Crystal  Symmetry  Method  Remark  Enthalpy of mixing ΔH_mix from the Pm end members WSeTe and WSTe [meV/atom]
S1 Se3 Te4 W4  Cm  DFT-LDA  doubtful: it includes the strain energy of another functional's geometry  1.870